Computed values

binary-encounter-Bethe (BEB) theory on Hartree-Fock orbitals with an ωB97M-V threshold run on gaseous SiCl2(NH3), name: amminedichlorosilicon (remark: not checked against measurements) finished: rate coefficient for ionization by electron impact (Maxwell–Boltzmann distribution, k_BT_e = 2 eV) = 5.5e-16 m³/s, rate coefficient for ionization by electron impact (Maxwell–Boltzmann distribution, k_BT_e = 3 eV) = 3.7e-15 m³/s, rate coefficient for ionization by electron impact (Maxwell–Boltzmann distribution, k_BT_e = 5 eV) = 2.1e-14 m³/s, rate coefficient for ionization by electron impact (Maxwell–Boltzmann distribution, k_BT_e = 10 eV) = 1e-13 m³/s
binary-encounter-Bethe (BEB) theory on Hartree-Fock orbitals with an ωB97M-V threshold run on gaseous NbBr5, name: niobium pentabromide (remark: not checked against measurements; Hartree-Fock's electronic state may differ from DFT's) finished: rate coefficient for ionization by electron impact (Maxwell–Boltzmann distribution, k_BT_e = 2 eV) = 6e-16 m³/s, rate coefficient for ionization by electron impact (Maxwell–Boltzmann distribution, k_BT_e = 3 eV) = 5.3e-15 m³/s, rate coefficient for ionization by electron impact (Maxwell–Boltzmann distribution, k_BT_e = 5 eV) = 3.5e-14 m³/s, rate coefficient for ionization by electron impact (Maxwell–Boltzmann distribution, k_BT_e = 10 eV) = 1.8e-13 m³/s
binary-encounter-Bethe (BEB) theory on Hartree-Fock orbitals with an ωB97M-V threshold run on gaseous Rh(C5Me5)(CO), name: carbonyl(pentamethylcyclopentadienyl)rhodium (remark: not checked against measurements; Hartree-Fock's electronic state may differ from DFT's; a ground state's spin is unsure) finished: rate coefficient for ionization by electron impact (Maxwell–Boltzmann distribution, k_BT_e = 2 eV) = 1.9e-15 m³/s, rate coefficient for ionization by electron impact (Maxwell–Boltzmann distribution, k_BT_e = 3 eV) = 9.5e-15 m³/s, rate coefficient for ionization by electron impact (Maxwell–Boltzmann distribution, k_BT_e = 5 eV) = 4.8e-14 m³/s, rate coefficient for ionization by electron impact (Maxwell–Boltzmann distribution, k_BT_e = 10 eV) = 2.2e-13 m³/s
binary-encounter-Bethe (BEB) theory on Hartree-Fock orbitals with an ωB97M-V threshold run on gaseous SiCl(NH2)2, name: diamidochlorosilicon (remark: not checked against measurements) finished: rate coefficient for ionization by electron impact (Maxwell–Boltzmann distribution, k_BT_e = 2 eV) = 4.6e-16 m³/s, rate coefficient for ionization by electron impact (Maxwell–Boltzmann distribution, k_BT_e = 3 eV) = 2.9e-15 m³/s, rate coefficient for ionization by electron impact (Maxwell–Boltzmann distribution, k_BT_e = 5 eV) = 1.7e-14 m³/s, rate coefficient for ionization by electron impact (Maxwell–Boltzmann distribution, k_BT_e = 10 eV) = 8.1e-14 m³/s